Calculated properties

crystal, symmetry, system, theory, remark, result
CuBiOTe, "P4/nmm, no. 129", -, rev-vdW-DF2, -, average DOS within approximately ±0.2 eV of the Fermi level 0.111 states/eV per atom
Hf2TaAu, P4/mmm, -, optPBE-vdW, -, average DOS within approximately ±0.2 eV of the Fermi level 0.906 states/eV per atom; mean carrier speed at the Fermi energy 4.018 10⁵ m/s
Ru2Co, "P-62m, no. 189", -, DFT (LDA), -, average DOS within approximately ±0.2 eV of the Fermi level 1.142 states/eV per atom
ordered CuGeS0.5Te1.5, "R3m, no. 160", -, DFT-HSE06, doubtful, average DOS within approximately ±0.2 eV of the Fermi level 0.452 states/eV per atom
CaAs2, "Cmcm, no. 63", -, DFT-HSE06, doubtful, average DOS within approximately ±0.2 eV of the Fermi level 0.128 states/eV per atom
HfTaGaC, "P-3m1, no. 164", -0.5% equibiaxial strain in (11-20), DFT-HSE06, -, average DOS within approximately ±0.2 eV of the Fermi level 0.239 states/eV per atom; strain energy Es 0.892 meV/atom; average in-plane stress (tensile positive) -1.937 GPa
La2InCuSi2, "P-6m2, no. 187", constrained to the La2AgCuSi2 lattice, vdW-DF3-opt2, -, average DOS within approximately ±0.2 eV of the Fermi level 0.727 states/eV per atom
Y2TeS, R3m, -, DFT-r2SCAN, -, average DOS within approximately ±0.2 eV of the Fermi level 0.176 states/eV per atom; mean carrier speed at the Fermi energy 3.263 10⁵ m/s; Voigt–Reuss–Hill shear modulus 48.96 GPa; E_VRH 121.8 GPa; elastic stiffness coefficient c11 131.0 GPa; elastic stiffness coefficient c12 42.54 GPa
RuCo2Ga3, "P4/mmm, no. 123", -, DFT-PBEsol, -, average DOS within approximately ±0.2 eV of the Fermi level 0.501 states/eV per atom; Voigt–Reuss–Hill shear modulus 96.11 GPa; E_VRH 249.8 GPa; elastic stiffness coefficient c11 294.8 GPa; elastic stiffness coefficient c12 164.7 GPa; elastic stiffness coefficient c13 158.4 GPa
Ti2S, "P6_3/mmc, no. 194", constrained to the Zr2S lattice, DFT-HSE06, -, average DOS within approximately ±0.2 eV of the Fermi level 0.593 states/eV per atom
Ir2CoNi, I-4m2, -, DFT-PBEsol, -, average DOS within approximately ±0.2 eV of the Fermi level 1.218 states/eV per atom; mean carrier speed at the Fermi energy 3.289 10⁵ m/s; Voigt–Reuss–Hill shear modulus 173.9 GPa; E_VRH 443.1 GPa; elastic stiffness coefficient c11 468.9 GPa; elastic stiffness coefficient c12 257.7 GPa
Ir2Au, "I4/mmm, no. 139", -, r2SCAN+SOC, -, average DOS within approximately ±0.2 eV of the Fermi level 1.044 states/eV per atom; mean carrier speed at the Fermi energy 3.385 10⁵ m/s